Simulation summary

PBEsol run on Ta5 cluster on Ir(111), lowest form found, unreacted with the surface (remark: the same calculation in r2SCAN+rVV10 missed its lab check; rests on an intact structure that is metastable against reacting with the surface) finished: energy to detach one atom as an isolated adatom = 0.11 eV
RPBE run on Pt4 cluster adsorbed on clean ZrN(100), lowest form found, unreacted with the surface (remark: the same calculation in r2SCAN+rVV10 missed its lab check; the program warned about an electronic state) finished: energy to detach one atom as an isolated adatom = 0.45 eV
r²SCAN+rVV10 run on Ta3 cluster adsorbed on clean AlN(101̄0), lowest form found, unreacted with the surface (remark: this method missed its lab check; rests on an intact structure that is metastable against reacting with the surface; the flat form isn't level) finished: energy to detach one atom as an isolated adatom = 2.55 eV
RPBE run on 6-atom Ru cluster on bare Ta-terminated θ-TaN(0001), lowest form found, unreacted with the surface (remark: the same calculation in r2SCAN+rVV10 missed its lab check; a larger cell may hold a lower, longer shape) finished: energy to detach one atom as an isolated adatom = -0.16 eV, energy to split into adsorbed clusters of 4 and 2 atoms = -0.12 eV
r²SCAN+rVV10 run on 4-atom Cu cluster supported on α-cristobalite SiO₂(101) with a single-silanol density of 4.9 nm⁻², lowest form found, unreacted with the surface (remark: this method missed its lab check; may include a change of the surface itself; the flat form isn't level) finished: energy to detach one atom as an isolated adatom = 2.06 eV
RPBE run on 6-atom copper nucleus on clean TiN(111) (Ti-terminated), lowest form found, unreacted with the surface (remark: the same calculation in r2SCAN+rVV10 missed its lab check; a larger cell may hold a lower, longer shape; the program warned about an electronic state; the slab's magnetism may be an artefact) finished: energy to detach one atom as an isolated adatom = 0.24 eV
r²SCAN+rVV10 run on Cu cluster of 3 atoms on the hydroxylated α-Al₂O₃(0001) surface, with 15.3 bridging OH per nm², lowest form found, unreacted with the surface (remark: this method missed its lab check; may include a change of the surface itself) finished: energy to detach one atom as an isolated adatom = 1.01 eV
r²SCAN+rVV10 run on 5-atom W cluster on bare WC(0001), ending in W, lowest form found, unreacted with the surface (remark: this method missed its lab check; the program warned about an electronic state) finished: energy to detach one atom as an isolated adatom = 0.53 eV
PBEsol run on graphene-supported Ru_6 cluster, lowest form found, unreacted with the surface (remark: the same calculation in r2SCAN+rVV10 missed its lab check; the program warned about an electronic state) finished: energy to detach one atom as an isolated adatom = 3.00 eV
rev-vdW-DF2 run on W6 cluster adsorbed on monolayer WS₂, lowest form found, unreacted with the surface (remark: the same calculation in r2SCAN+rVV10 missed its lab check; rests on an intact structure that is metastable against reacting with the surface) finished: energy to detach one atom as an isolated adatom = 5.72 eV, energy to split into adsorbed clusters of 3 and 3 atoms = 7.27 eV
rev-vdW-DF2 run on Cu6 cluster adsorbed on clean GaAs(110), lowest form found, unreacted with the surface (remark: the same calculation in r2SCAN+rVV10 missed its lab check; may include a change of the surface itself; an atom lies within the surface; a larger cell may hold a lower, longer shape; rests on an intact structure that is metastable against reacting with the surface) finished: energy to detach one atom as an isolated adatom = 0.71 eV
RPBE run on Ni5 cluster on Cu(100), lowest form found, unreacted with the surface (remark: the same calculation in r2SCAN+rVV10 missed its lab check; a larger cell may hold a lower, longer shape) finished: energy to detach one atom as an isolated adatom = 0.46 eV